First-principles data

Crystal  Space group  Case  Theory  Remark  Calculated E_gap [eV]  lab value
terbium silver telluride TbAgTe2  P-421m, #113  (100) surface, 13.9-Å-thick slab  HSE06  not the ground state; doubtful  1.3  -
Ta-Pt compound TaPt2  Immm, #71  (001) surface, 12.7-Å-thick slab  HSE06  -  0.0  -
NiAlNO(101) surface  P4/nmm, #129  6.3-Å-thick slab  HSE06  doubtful  0.5  -
Mg-Ir-Pd-In compound Mg3Ir2PdIn3  P-62m, #189  (10-10) surface, 19.9-Å-thick slab  r2SCAN-L  -  0.0  -
InGa5Se5S  Cm, #8  nanosheet, number of layers: 1  HISS  -  3.2  -
Sr2AgGe2  C2/m  (001) surface, 9.8 Å film  HISS  -  0.0  -
iron palladium phosphide FePdP  P4/nmm, #129  (100) surface, 5.4-Å-thick slab  HSE06  -  0.0  -
Cr-Al compound CrAl8  I4/mmm, #139  (001) surface, 7.8-Å-thick slab  r2SCAN+rVV10  -  0.0  -
Mg4SiGe  P4/mmm  -  evGW0@r2SCAN  -  0.5  -
MoGeSi(100) surface  P4/nmm, #129  8.5-Å-thick slab  HISS  -  0.0  -
K4ZnCdPbSn  Cm, #8  -  EV93  -  0.3  -
Sc-Pd-Au-In compound Sc4Pd2AuIn  R-3m, #166  (11-20) surface, 11.8-Å-thick slab  r2SCAN+SOC  -  0.0  -
HgZn4SSe4  F222, #22  -  HSE06  -  1.7  -
cobalt nitride Co8N  Fm-3m, #225  (111) surface, 4.1-Å-thick slab  HISS  -  0.0  -
tetragonal PdF2(001) surface  -  6.9-Å-thick slab  WC  -  0.0  -
SrCu2SiS4(100) surface  I-42m, #121  6.1-Å-thick slab  HSE06  -  2.5  bulk SrCu2SiS4 (trigonal): band gap 3.04 eV
strontium indium arsenide Sr3In2As4  C2/m, #12  -  HSE12s  -  0.8  -
Mg-La-Pt compound Mg2LaPt2  Fmmm, #69  -  HSE06  -  0.0  -
barium lanthanum selenide BaLa2Se3  P-3m1, #164  (10-10) surface, 7.5-Å-thick slab  r2SCAN+rVV10  -  0.0  -
Be2ZnCdSTe3  C2, #5  -  PBE0  -  2.8  -
CaLaPdAu  -  (110) film, about 10 Å thick, with Ag for the outermost Au  HSE06  -  0.0  -
ordered GaAs0.8Sb0.2(100) surface  I-4, #82  18.2-Å-thick slab  sX-LDA  -  1.3  -
ordered WTe0.75S1.25  Pm, #6  -  rVV10  -  0.0  -
AgTeI  C2/m  (010) surface, 6.3 Å film  HSE06  doubtful: a missing or small moment may come from starting with too little spin, or none  0.0  -
Co-Cu compound CoCu2  I4/mmm, #139  (001) surface, 5.5-Å-thick slab  PBEsol  -  0.0  -
SrV3O8  C2/m  (110) surface, 9.3 Å film  HISS  -  3.6  -
strontium silver telluride SrAg2Te2  P-3m1, #164  (10-11) surface, 3.5-Å-thick slab  HSE06  -  1.7  -
hafnium titanium niobium silicide HfTiNbSi6  Imm2, #44  -  LDA  -  0.0  -
Ga2AlBAs4(11-20) surface  R3m, #160  9.6-Å-thick slab  sX-LDA  -  1.0  -
Zr3Fe2Rh  -  (110) film, about 9 Å thick ({110} on the underlying cubic axes), with Co for the outermost Fe  HSE12  -  0.0  -
Ti5CN4(110) surface  I4/mmm, #139  6.3-Å-thick slab  HSE06  -  0.0  -
Y-Ag-Zn compound Y4AgZn  P4/mmm, #123  (110) surface, 12.5-Å-thick slab  HISS  -  0.0  -